Simulation summary

tetragonal intermetallic ZrIr6Al in P4/mmm (ε_[001] = +1%, uniaxial) was studied in vdW-DF-cx, where its calculated band gap equals 0.0 eV.
rhombohedral S2 Se1 Y2 in R-3m was studied in CAM-B3LYP, where its calculated band gap equals 6.0 eV.